Computed values

HSE run on Ba3Zn4Ge2 (C2/m), (010) surface, 6.6 Å film finished: calculated electronic band gap = 0.0 eV